{"compound": "bare Ru(0001)", "system": "triisobutylaluminium adsorbed, 1.57 nm² cell, gas at 10 Pa", "method": "transition-state theory on rev-vdW-DF2//r2SCAN+rVV10", "remark": "this method missed its lab check on desorption", "log10 of the equilibrium site occupancy (fraction of sites) by the intact molecule at 250 °C, neglecting reactions": 0.0}
{"compound": "amorphous SiO2 with 4.1 OH per nm²", "system": "dicarbonyl(cyclopentadienyl)(ethyl)ruthenium adsorbed on a full inhibitor layer of (dimethylamino)trimethylsilane (bound by SiMe3(NMe2) + H* → SiC3H9* + C2H7N; 2.8 per nm²), less one molecule per cell,, 1.45 nm² cell, gas at 10 Pa", "method": "transition-state theory on r2SCAN+rVV10", "remark": "not checked against measurements; one patch of a glass that a learned potential made; the slab has a lower form; with estimated vibrations", "log10 of the equilibrium site occupancy (fraction of sites) by the intact molecule at 250 °C, neglecting reactions": -8.1}
{"compound": "bare copper(111)", "system": "tetrakis(dimethylamido)hafnium adsorbed on a full inhibitor layer of pyridine (bound by pyridine → C5H4N* + ½ H2; 4.7 per nm²), 1.48 nm² periodic slab, gas held at 10 Pa", "method": "transition-state theory on rev-vdW-DF2//r2SCAN+rVV10", "remark": "not checked against measurements; with estimated vibrations", "log10 of the equilibrium site occupancy (fraction of sites) by the intact molecule at 250 °C, neglecting reactions": -10.8}
{"compound": "amorphous Si3N4, surface groups: 4.3 NH2/nm² + 4.3 NH/nm²", "system": "MoCl5 adsorbed on a full inhibitor layer of octylphosphonic acid (bound by OctPO3H2 + NH2* → PC8H18O3* + NH3; 4.3 per nm²), less one molecule per cell,, 1.16 nm² periodic slab, gas held at 10 Pa", "method": "transition-state theory on r2SCAN+rVV10", "remark": "not checked against measurements; one patch of a glass that a learned potential made; the reference layer relaxed to a lower form; the slab has a lower form; with estimated vibrations", "log10 of the equilibrium site occupancy (fraction of sites) by the intact molecule at 400 °C, neglecting reactions": -9.7}
{"compound": "H/Si(110) (1 H on each first-layer Si)", "system": "SnCl4 adsorbed, 1.25 nm² periodic slab, gas held at 10 Pa", "method": "transition-state theory on r2SCAN+rVV10", "remark": "not checked against measurements", "log10 of the equilibrium site occupancy (fraction of sites) by the intact molecule at 250 °C, neglecting reactions": -9.6}
{"compound": "bare tungsten(110)", "system": "bis(cyclopentadienyl)dimethylhafnium adsorbed on a full inhibitor layer of (dimethylamino)trimethylsilane (bound by SiMe3(NMe2) → SiC5H14N* + ½ H2; 2.0 per nm²), less one molecule per cell,, 1.48 nm² periodic slab, gas held at 10 Pa", "method": "transition-state theory on rev-vdW-DF2//r2SCAN+rVV10", "remark": "not checked against measurements; with estimated vibrations", "log10 of the equilibrium site occupancy (fraction of sites) by the intact molecule at 250 °C, neglecting reactions": -0.1}
{"compound": "amorphous HfO2 with 6.7 OH per nm²", "system": "(cyclopentadienyl)tris(dimethylamido)hafnium adsorbed on a full inhibitor layer of butanethiol (bound by BuSH + OH* → C4H9S* + H2O; 3.3 per nm²), less one molecule per cell,, 1.19 nm² cell, gas at 10 Pa", "method": "transition-state theory on HSE06-D3(BJ)//r2SCAN+rVV10", "remark": "not checked against measurements; one patch of a glass that a learned potential made; with estimated vibrations", "log10 of the equilibrium site occupancy (fraction of sites) by the intact molecule at 250 °C, neglecting reactions": -7.4}
{"compound": "clean TiN (100) facet", "system": "tricarbonyl(trimethylenemethane)ruthenium adsorbed on a full inhibitor layer of hexanethiol (bound by HexSH → C6H13S* + ½ H2; 5.6 per nm²), less one molecule per cell,, 1.78 nm² periodic slab, gas held at 10 Pa", "method": "transition-state theory on optB88-vdW//r2SCAN+rVV10", "remark": "not checked against measurements; its electronic state is in doubt; with estimated vibrations", "log10 of the equilibrium site occupancy (fraction of sites) by the intact molecule at 250 °C, neglecting reactions": -7.1}
{"compound": "H/Si0.5Ge0.5(100)-(2×1) (two H per dimer, one on each atom)", "system": "SiHCl3 adsorbed, 1.22 nm² periodic slab, gas held at 10 Pa", "method": "transition-state theory on ωB97M-V//r2SCAN+rVV10", "remark": "not checked against measurements; one random arrangement of the alloy", "log10 of the equilibrium site occupancy (fraction of sites) by the intact molecule at 250 °C, neglecting reactions": -8.8}
{"compound": "amorphous Al2O3 with 7.2 OH/nm²", "system": "MoO2Cl2 adsorbed on a full inhibitor layer of benzenethiol (bound by PhSH + OH* → C6H5S* + H2O; 2.7 per nm²), 1.11 nm² periodic slab, gas held at 10 Pa", "method": "transition-state theory on optB88-vdW//r2SCAN+rVV10", "remark": "not checked against measurements; one patch of a glass that a learned potential made; the slab has a lower form; with estimated vibrations", "log10 of the equilibrium site occupancy (fraction of sites) by the intact molecule at 400 °C, neglecting reactions": -4.9}
{"compound": "amorphous TiO2 with 4.1 OH/nm²", "system": "tetrakis(dimethylamido)titanium adsorbed on a full inhibitor layer of butanethiol (bound by BuSH + OH* → C4H9S* + H2O; 2.7 per nm²), 1.46 nm² periodic slab, gas held at 10 Pa", "method": "transition-state theory on HSE06-D3(BJ)//r2SCAN+rVV10", "remark": "not checked against measurements; one patch of a glass that a learned potential made; with estimated vibrations", "log10 of the equilibrium site occupancy (fraction of sites) by the intact molecule at 250 °C, neglecting reactions": -6.5}
{"compound": "amorphous WO3, OH coverage 4.1 nm⁻² (native WOx model)", "system": "tetrakis(tert-butoxo)hafnium adsorbed, 1.46 nm² periodic slab, gas held at 10 Pa", "method": "transition-state theory on rev-vdW-DF2//r2SCAN+rVV10", "remark": "not checked against measurements; one patch of a glass that a learned potential made", "log10 of the equilibrium site occupancy (fraction of sites) by the intact molecule at 250 °C, neglecting reactions": -6.1}
{"compound": "bare molybdenum(110)", "system": "bis(ethylbenzene)molybdenum adsorbed on a full inhibitor layer of bis(dimethylamino)dimethylsilane (bound by SiMe2(NMe2)2 → SiC6H17N2* + ½ H2; 2.0 per nm²), 1.54 nm² periodic slab, gas held at 10 Pa", "method": "transition-state theory on optB88-vdW//r2SCAN+rVV10", "remark": "not checked against measurements; a structure isn't fully relaxed; with estimated vibrations", "log10 of the equilibrium site occupancy (fraction of sites) by the intact molecule at 250 °C, neglecting reactions": -5.0}
{"compound": "monoclinic ZrO2(-111), hydroxylated (4.5 bridging OH per nm²)", "system": "methoxo(methyl)bis(methylcyclopentadienyl)hafnium adsorbed, 1.33 nm² periodic slab, gas held at 10 Pa", "method": "transition-state theory on optB88-vdW//r2SCAN+rVV10", "remark": "not checked against measurements; includes a rearrangement of the surface", "log10 of the equilibrium site occupancy (fraction of sites) by the intact molecule at 250 °C, neglecting reactions": -3.3}
{"compound": "a-MoO3 with 4.1 OH/nm² (Mo native oxide model)", "system": "butanal adsorbed, 1.46 nm² periodic slab, gas held at 10 Pa", "method": "transition-state theory on rev-vdW-DF2//r2SCAN+rVV10", "remark": "not checked against measurements; one patch of a glass that a learned potential made", "log10 of the equilibrium site occupancy (fraction of sites) by the intact molecule at 250 °C, neglecting reactions": -4.9}
{"compound": "bare Co(0001)", "system": "butanethiol adsorbed, 0.84 nm² cell, gas at 10 Pa", "method": "transition-state theory on rev-vdW-DF2//r2SCAN+rVV10", "remark": "this method missed its lab check on desorption", "log10 of the equilibrium site occupancy (fraction of sites) by the intact molecule at 250 °C, neglecting reactions": -0.9}